First-principles data

[PBEsol on rescaled r2SCAN geometries] Mo (Im-3m), cleavage on the (100) plane, cut between atomic planes 1.58 Å apart, reconstructed in a cell of 4.46 × 4.46 Å (remark: not checked against measurements; may be of another magnetic state): relaxed cleavage energy (sum over both faces, most stable structure found in r2SCAN) = 7.12 J/m2
[B3LYP-D4/C-PCM with no outer waters] aqueous N2H5⁺, singlet, protonated at amine N; ligand, in any protonation state: hydrazine: harmonic wavenumber of the highest-frequency mode = 3562 cm⁻¹
[HSE06 on r2SCAN geometries] non-crystalline InGaZnO4, O atom (bonded to 1 In, 1 Ga and 1 Zn; 2.54 Å from the defect) at an O vacancy (charge 0; the missing O was bonded to 1 Ga and 2 Zn; nearest metals Zn at 1.6 Å, Ga at 1.7 Å, Zn at 1.8 Å, Zn at 2.7 Å and Zn at 3.3 Å) (remark: such values missed their lab check; a learned potential made the glass): electric quadrupole coupling constant C_Q of the O-17 nucleus = 4.55 MHz
[transition-state theory on HSE06-D3(BJ)//r2SCAN+rVV10] a-Si3N4 with an areal density of 4.3 per nm² for NH2 and 4.3 per nm² for NH, reaction [C5H7O2]* + HfCl4 → Cl* + [C5H7O2]HfCl3 at a full inhibitor layer of acetylacetone (enol) (bound by Hacac + NH2* → C5H7O2* + NH3; 3.4 per nm²), 1.16 nm² slab cell, gas phase at 10 Pa (remark: not checked against measurements; its edge-sharing tetrahedra may be unusually reactive; one patch of a glass that a learned potential made; the slab has a lower form; with estimated vibrations): log10(net TOF / s⁻¹) at 150 °C, without competing reactions = -26.9, log10(net TOF / s⁻¹) at 250 °C, without competing reactions = -19.8, log10(net TOF / s⁻¹) at 350 °C, without competing reactions = -16.8
[scalar-relativistic LDA] free pair of neutral helium and tin atoms, state: lowest found, energy reference: free atoms (remark: not checked against measurements): interatomic potential at 2.4 Å = -0.059 eV, interatomic potential at 2.6 Å = -0.070 eV
[DFT-r2SCAN] amorphous In-Zn oxide (In:Zn = 2:1), Zn atom (bonded to 4 O; 3.71 Å from the defect) at interstitial H (charge -1; as a hydroxyl; nearest metals Zn at 2.3 Å, Zn at 2.5 Å, In at 2.7 Å, In at 2.9 Å and In at 2.9 Å) (remark: such values missed their lab check; a learned potential made the glass; it may ionize in a larger cell; metals trap two of the electrons, and in HSE06 such forms are almost never as stable as charge +1; includes a lasting rearrangement of the glass; the sign means little, as η is near 1): electric quadrupole interaction constant C_Q(⁶⁷Zn) = -21.3 MHz, ηQ = 0.93
[LAK on r2SCAN geometries] In-Ga-Zn oxide (amorphous, 1:1:2 metal atomic ratio), O atom (bonded to 2 Ga and 1 Zn; 3.11 Å from the defect) at an O vacancy (charge 0; the missing O was bonded to 1 In and 2 Ga; nearest metals Ga at 1.5 Å, Ga at 1.6 Å, In at 2.3 Å, Zn at 3.1 Å and Ga at 3.4 Å) (remark: such values missed their lab check; a learned potential made the glass): electric quadrupole coupling constant C_Q of the O-17 nucleus = 3.55 MHz
[DFT-PBEsol] polar orthorhombic (Pca21) HfO2 with Zr on 50% of the cation sites, with the dopants filling adjacent cation planes in turn, normal to the polar phase's a axis, stress-free, Hf16Zr16O64 cell: a-axis lattice constant = 5.243 Å, lattice parameter b = 5.034 Å, c lattice parameter = 5.056 Å
[HSE06 + Boltzmann transport with a constant relaxation time] BaCu2As2 (I4/mmm), r2SCAN structure (remark: the same calculation in r2SCAN missed its lab check on Hall coefficients for a constant mean free path): ordinary low-field Hall coefficient RH for B ∥ a at 295 K (negative for electrons) = 3.24 ×10⁻¹⁰ m³/C, RH (ordinary, B → 0, B ∥ c, T = 295 K, negative if electron-like) = 1.36 ×10⁻¹⁰ m³/C, ordinary ⟨RH⟩ (295 K, B → 0, orientation average) = 2.62 ×10⁻¹⁰ m³/C
[rev-vdW-DF2 on r2SCAN+rVV10 geometries] Si28B6P4O75 model of BPSG with three B and two P for every 14 Si, reaction P-O + NH3 → P-NH2 + H-O of one molecule with one P-O bond, at one 1.58 Å bond picked for a low transition state and for a low product, with the attacked P bonded to 4 O, and the leaving O to 1 P and 1 Si at an angle of 122° to the bond (remark: the same calculation in r2SCAN+rVV10 missed its lab check on reaction energies; the glass is a bond-switching model; other bonds change too): E(product) − E(empty glass) − E(free molecule) = -0.57 eV
[r2SCAN+rVV10] single Mo adatom on Ru(0001) with 0.25 ML Si substituted into the top layer (remark: not checked against measurements; the slab's magnetism may be an artefact; the added element's arrangement is assumed): lowest hopping diffusion barrier = 0.579 eV
[r2SCAN with HSE06 band edges] 3C-SiC (F-43m), Sc on C's site, in the growth that favours it most, with chemical potentials relative to the elements of -1.22 eV for Sc and -0.06 eV for C (remark: not converged with the cell's size; the defect may not keep this charge in a larger cell; an unsure finite-size correction; not checked against measurements): formation energy at the VBM for charge state +5 = 6.30 eV
[r2SCAN with semicore states] In-Ga-Zn oxide (amorphous, 2:1:1 metal atomic ratio), Ga atom (bonded to 5 O at 1.88 to 2.12 Å), quenched structure 1, no defects (remark: such values missed their lab check; a learned potential made the glass): ⁷¹Ga quadrupolar coupling constant C_Q = -28.6 MHz
[B2GP-PLYP-D3(BJ)//ωB97X-D3(BJ)] the gas-phase dissociation SnHMe → SnH + CH3 (remark: not checked against measurements): bond strength (BDE, 0 K) = 2.26 eV
[ωB97X-D3(BJ)] gaseous IrHF2⁻, doublet, anion of: difluorohydridoiridium: charge on the Ir atom from Hirshfeld population analysis (HPA) = -0.14 e, charge on the H atom from Hirshfeld population analysis (HPA) = -0.07 e, q_Hirshfeld per F atom = -0.39 e, Hirshfeld atomic spin population of iridium = 0.88, Hirshfeld atomic spin population of hydrogen = -0.01, integrated spin density on each F atom (Hirshfeld partitioning) = 0.06
[ωB97M-V//ωB97X-D3(BJ)] gas-phase fragmentation of the IrO2I2⁻ anion to O⁻ and neutral IrOI2 (remark: not checked against measurements): dissociation energy D_0 = 5.82 eV
[ωB97M-V//PBE0-D3(BJ) in PySCF] the gas-phase reaction S(OEt)2 → S(OH)(OEt) + C2H4 (remark: not checked against measurements): reaction enthalpy change, ΔH_rxn (298 K) = 71.6 kJ mol⁻¹
[DFT-r2SCAN] wurtzite-structure AlN with 25% of its cation sites occupied by Gd, σ = 0, monodomain, single SQS configuration, Al36Gd12N48 (remark: the same calculation in r2SCAN+rVV10 missed its lab check): 33 component of the piezoelectric strain tensor d = 9.8 pm/V, 31 component of the piezoelectric strain tensor d = -4.4 pm/V, 15 component of the piezoelectric strain tensor d = -5.2 pm/V, clamped-film piezoelectric coefficient d33,f along c = 6.07 pm/V
[DFT-HSE06] interstitial oxygen near the interface between amorphous Al2O3 and the underlying amorphous InGaZn4O7, amorphous Al2O3 side of interface 2, depth 1.4 Å, bound to 2 Al and 1 In in the +1 charge state, 2 Al and 1 In in the -2 state (remark: one site in one model; the defect moves or rebonds away from this site; its depth differs with its charge; this method missed its lab check): U_eff = E(q+1) + E(q−1) − 2E(q) at q = 0 = 0.98 eV, U_eff = E(q+1) + E(q−1) − 2E(q) at q = -1 = -0.69 eV
[DFT-r2SCAN] amorphous In-Ga-O with In:Ga = 3:1, In atom (bonded to 6 O at 2.12 to 2.23 Å), quenched structure 1, no defects (remark: such values missed their lab check, which had only other elements; a learned potential made the glass): ¹¹⁵In C_Q = -31 MHz, ηQ = 0.29
[ωB97M-V/SMD//B3LYP-D4 with no outer waters] aqueous [Cr(H2O)6]²⁺, octahedral, quintet: q_IAO(Cr) = 1.30 e, average net charge per water ligand from IAO population analysis = 0.12 e, intrinsic atomic orbital (IAO) charge of the most positive hydrogen = 0.441 e, spin population at the Cr center = 3.88
[r2SCAN+rVV10] hexafluorobutadiene adsorbed on a free monolayer of MoS2, molecular adsorption, coverage 0.72 nm⁻² (remark: not checked against measurements): energy of adsorption, negative when adsorption is favorable = -0.46 eV
[LDA on r2SCAN+rVV10 geometries] N dopant on the O site at the 180° (010) domain wall in orthorhombic Pca2_1 Hf0.5Zr0.5O2, with the tetragonal pattern reversed and the polar layers in register, which is locally Pbca, cations ordered in planes that alternate along c, at +1% biaxial strain across the polar axis, charge -1, defect at (0.25, 0.25, 0.25) of the non-polar parent's cell, 4-fold O site, one defect per 53 Å² of wall (remark: not checked against measurements; uncorrected for its images' field, which can attract the wall): domain-wall binding energy of the defect (positive = bound) = 0.009 eV, abs(ΔE) between the two domains = 0.008 eV
[HSE06 on r2SCAN+rVV10 geometries] zinc blende Al0.67Sc0.33N doped with 8.33% In on the cation sites, relaxed lattice parameters and positions (zero stress), one Al28Sc16In4N48 SQS, no configurational averaging (remark: not checked against measurements): energy above the wurtzite phase = 98.0 meV per formula unit
[r2SCAN+rVV10] wurtzite GaN with Sc replacing Ga at the 180° domain wall on (21-30), IDB* structure, kink-kink separation 2.5 cells, kink-mediated wall motion using the existing kinks, defect charge state q = 0, areal density 1/(87 Å²) on the wall: minimum bond length at Sc in the minimum-energy configuration at the domain wall = 2.02 Å, Bader partial charge of the scandium atom at its most favorable site at the domain wall = 1.89 e, shortest bond distance around Sc in the more stable domain = 2.05 Å, q_Bader(Sc) in the preferred domain = 1.90 e
[rev-vdW-DF2] the reaction Al(acac)(CH3)2* → Al(acac)(CH3)* + CH3* on Rh(111), acac: acetylacetonate (remark: this method puts whole depositions too far uphill; a bond is so stretched that an adsorbate may be little more than its pieces): energy of reaction with all species adsorbed separately = -0.40 eV
[B3LYP-D4/C-PCM] third transition state of H2SO4-aided water attack on the silicon nitride model cluster Si(NH2)2F-NHSiH3 in aqueous solution (Si–N cleavage pathway), 3 further explicit waters, etchant at 1 mol/L, its parts already together, associative path; at this point: Si-O forms: Si(central)–N(leaving) bond length = 1.703 Å, imaginary frequency magnitude = 69 cm⁻¹, bond-forming Si–O distance = 2.877 Å, ∠(forming bond, bond to LG) = 175 °
[PBE0-D3(BJ) on r2SCAN+rVV10 geometries] glassy AlN, one Kr atom, passing through the bottleneck of one cell (ring of 5 Al and 5 N), centred 1.48 Å from the nearest atom of the undeformed glass, tightest contact Kr to Al at 2.50 Å (remark: not checked against measurements; a learned potential made the glass; bonds of the glass change; a lower path may be missing): permeation activation energy EP (maximum along the most favorable pathway through the glass, measured from the free gas) = 8.04 eV, Ea for diffusion (highest transition state on the easiest route through the glass vs. the most stable site) = 5.89 eV
[DFT-r2SCAN] body-centered cubic niobium, Al_{Nb} defect (remark: the same calculation in PBEsol missed its lab check): elastic dipole P, with Pij = P δij (positive for expansion of the host) = -2.7 eV
[RPBE//rev-vdW-DF2] CCCCC on Al-terminated Al3Ta(110) (remark: the same calculation in rev-vdW-DF2 missed its lab check): formation energy relative to CH4(g) and H2(g) = 10.82 eV
[DD-r2SCAN + one-dimensional multiphonon theory with HSE06 coupling] α-gallium nitride, Ga_{i} defect, overall spin moment 1 μB when the defect charge is +2, 0 μB when it is +1 (remark: one vibration describes it poorly; such values missed their lab check badly, and real capture can be far faster): σp(T = 300 K) for direct multiphonon capture of a hole at a defect of charge +1 = 1.2e-24 cm²
[B2GP-PLYP-D3(BJ)//ωB97X-D3(BJ)] the gas-phase dissociation Cu(NH2)(acac) → Cu(acac) + NH2, acac: acetylacetonato (remark: not checked against measurements; the double hybrid and the other functionals disagree): bond strength (BDE, 0 K) = 1.67 eV